Simulation summary

Formula, Case, Functional, Remark, Δ_subS at 298 K and 1 bar [J/(mol K)]
solid Fe(C8H13SeSi)(C5H5) (C8H13SeSi has SMILES C[Si](C)(C)[Se]c1ccc[cH-]1), 4 formula units per primitive unit cell of the Pnma molecular crystal, rev-vdW-DF2, "this method missed its lab check on differences between like compounds; probably too high, as the crystal has no thermal expansion or disorder", 236